CuTi2O2(PO4)2 (P21/c): theory against experiment

Density: calculated: r2SCAN meta-GGA 3.6 g/cm³; r²SCANh 3.62 g/cm³; r²SCAN+U 3.59 g/cm³ | experiment: 3.729 g/cm³ (α, powder, calculated from X-ray cell, X-ray diffraction)